{"formula": "MgAs2", "sg": "#98", "case": "lithium atom occupying a magnesium lattice site, on 1 of 16 sublattice sites", "xc": "GGA-PBEsol", "substitutional energy [eV]": 0.89}
{"formula": "TaMo3S7Se", "sg": "P3m1", "case": "P substituting for S (site 3 of 7), 1 in 28", "xc": "r²SCAN+D3(BJ)", "lattice parameter along the a axis [Å]": 3.227, "c [Å]": 24.75, "mean dopant–neighbour distance over the 3 closest atoms [Å]": 2.439, "relative variation of the volume per atom [%]": 0.033}
{"formula": "ZrPdGe", "sg": "#62", "case": "(001) face, film 11.5 angstroms in thickness", "xc": "r²SCAN+D3(BJ)-ATM", "electron work function [eV]": 3.56}
{"formula": "Ti2InN", "sg": "P63/mmc", "case": "(10-10) surface, 5.3 Å film", "xc": "r²SCAN+SOC", "D(E) averaged from about 0.2 eV below to about 0.2 eV above EF [states/eV per atom]": 0.809}
{"formula": "Cs2KCrBr6", "sg": "Fm-3m", "xc": "r²SCAN", "largest on-site spin moment [μ_B]": 2.949}
{"formula": "CsRbSb2S4", "sg": "C2", "case": "(100) surface, 19.7 Å film", "xc": "HSEsol", "E_vac − E_CBM [eV]": 2.51}
{"formula": "Mn2Fe4PdNi5", "sg": "#10", "case": "cobalt atom occupying a manganese lattice site, on 1 of 4 sublattice sites", "xc": "GGA-PBEsol", "lattice parameter along the a axis [Å]": 5.030, "lattice parameter b [Å]": 3.562, "c [Å]": 7.950, "mean dopant–neighbour distance over the 12 closest atoms [Å]": 2.509, "relative variation of the volume per atom [%]": 0.401}
{"formula": "SnGeCSi5", "sg": "#16", "xc": "HSEsol", "calculated band gap Eg [eV]": 0.00}
{"formula": "Tl2Sn2S3", "sg": "#15", "case": "indium atom occupying a tin lattice site, on 1 of 8 sublattice sites", "xc": "GGA-PBEsol", "substitutional energy [eV]": 0.58}
{"formula": "TiMo3S2Te6", "sg": "#156", "case": "arsenic atom occupying a tellurium lattice site (site 1 of 6), on 1 of 24 sublattice sites", "xc": "r²SCAN+rVV10", "substitutional energy [eV]": 0.64}
{"formula": "Cu2ZnAl2", "sg": "#59", "xc": "SevenNet-l3i5 (machine-learned potential)", "arithmetic mean of the Voigt and Reuss shear moduli [GPa]": 29.59, "modulus of elasticity (Hill average) [GPa]": 81.14, "polycrystalline Poisson's ratio ν (Hill average)": 0.371, "longitudinal sound velocity vl (polycrystalline) [km/s]": 5.107, "polycrystalline shear wave velocity [km/s]": 2.313, "θD from elastic constants [K]": 316.3}
{"formula": "ordered In0.5Al0.5Se", "sg": "#2", "case": "(010) face, film 15.1 angstroms in thickness", "xc": "HSE", "calculated band gap Eg [eV]": 1.40}
{"formula": "Sn2As2Te5", "sg": "P-3m1", "case": "Cl substituting for Te (next to 3 As and 3 Sn), 1 in 20", "xc": "r²SCAN", "remark": "doubtful: the moment doesn't fit the electron count, so bands are partly filled on this k-mesh", "calculated ε(lowest unoccupied) − ε(highest occupied) [eV]": 0.000}
{"formula": "YSc2Pd4Zn", "sg": "#166", "case": "(11-20) face, film 9.1 angstroms in thickness", "xc": "HSE", "D(E) averaged from about 0.2 eV below to about 0.2 eV above EF [states/eV per atom]": 0.487}
{"formula": "InGa4P4As", "sg": "R3m", "case": "(11-20) surface, 7.9 Å film", "xc": "PBEsol+D3(BJ)", "E_vac − E_CBM [eV]": 3.99}
{"formula": "Ga5As4Sb", "sg": "I-4", "case": "Pb substituting for Ga (next to 4 As), 1 in 20", "xc": "HSE", "calculated max. energy gap near EF [eV]": 0.701, "calculated ε(lowest unoccupied) − ε(highest occupied) [eV]": 0.000}
{"formula": "Rh", "case": "(001) face, film 5.7 angstroms in thickness", "xc": "CHGNet 0.3.0 (machine-learned potential)", "surface energy γ [J m⁻²]": 1.82}
{"formula": "Mg2Mo3O8", "sg": "P63mc", "case": "Ag substituting for Mg (6-fold site), 1 in 4", "xc": "GGA-PBEsol", "remark": "doubtful: a label or description may not fit the structure that was computed", "D(E) averaged from about 0.4 eV below to about 0.4 eV above EF [states/eV per atom]": 0.281}
{"formula": "Ni4Al", "case": "slab cut parallel to the (001) plane, about 7 Å thick, with indium in place of the outermost aluminum", "xc": "vdW-DF-cx", "magnetic moment [Bohr magnetons per atom]": 0.23}
{"formula": "La14AlSn", "sg": "#123", "case": "neutral interstitial helium atom, supercell size: 32 atoms, reference: pure elements", "xc": "r²SCAN", "E_form [eV]": 1.23}
{"formula": "CaRhPtGa2", "sg": "P4/nmm", "case": "(100) surface, 4.2 Å film", "xc": "v2-sregTM", "remark": "doubtful", "D(E) averaged from about 0.2 eV below to about 0.2 eV above EF [states/eV per atom]": 0.589}
{"formula": "Cr3Pt3Au2", "sg": "#65", "xc": "GGA-PBEsol", "remark": "not the ground state", "polycrystalline Poisson's ratio ν (Hill average)": 0.319, "longitudinal sound velocity vl (polycrystalline) [km/s]": 4.100, "polycrystalline shear wave velocity [km/s]": 2.115, "θD from elastic constants [K]": 286.1}
{"formula": "Ag2CdGeSe2Te2", "sg": "Fmm2", "case": "(110) surface, 6.1 Å film", "xc": "HISS+SOC", "calculated smallest direct gap [eV]": 1.965}
{"formula": "ordered Hg0.2Zn0.8Te", "sg": "#8", "case": "boron atom occupying a zinc lattice site (site 2 of 4), on 1 of 12 sublattice sites", "xc": "SevenNet-0 (machine-learned potential)", "substitutional energy [eV]": 2.35}
{"formula": "MnFe2PtNi4", "sg": "Amm2", "xc": "GGA-PBEsol", "ΔHf [eV per atom]": -0.07}
{"formula": "ScHfN", "sg": "P3m1", "xc": "vdW-DF-cx", "D(E) averaged from about 0.2 eV below to about 0.2 eV above EF [states/eV per atom]": 0.722, "⟨vF⟩ [10⁵ m/s]": 2.710}
{"formula": "Mo2V2S5Te3", "sg": "#156", "xc": "HSE", "D(E) averaged from about 0.4 eV below to about 0.4 eV above EF [states/eV per atom]": 0.162, "spin polarization ratio near the Fermi energy [%]": 21.77, "largest on-site spin moment [μ_B]": 1.275}
{"formula": "BaCd", "sg": "#221", "case": "(110) face, film 11.7 angstroms in thickness", "xc": "r²SCAN", "D(E) averaged from about 0.2 eV below to about 0.2 eV above EF [states/eV per atom]": 0.923}
{"formula": "AgCd2AlSe4", "sg": "#121", "case": "(100) face, film 15.0 angstroms in thickness", "xc": "SCAN+rVV10", "E_vac − E_CBM [eV]": 5.04}
{"formula": "In3Al2AsSb4", "sg": "#5", "xc": "DFT-LDA", "remark": "doubtful: it includes the strain energy of another functional's geometry", "ΔHf [eV per atom]": -0.17}
{"formula": "CuNb2O6", "sg": "#2", "case": "silver atom occupying a copper lattice site, on 1 of 4 sublattice sites", "expt.": "undoped CuNb2O6 (phase not stated): band gap = 1.9 eV", "xc": "r²SCAN", "remark": "not the ground state", "calculated max. energy gap near EF [eV]": 1.177, "calculated ε(lowest unoccupied) − ε(highest occupied) [eV]": 0.739}
{"formula": "Fe2Pd9Bi", "sg": "#123", "case": "cobalt atom occupying a palladium lattice site (site 4 of 4), on 1 of 18 sublattice sites", "xc": "r²SCAN+rVV10", "remark": "doubtful: it includes the strain energy of another functional's geometry", "substitutional energy [eV]": 0.64}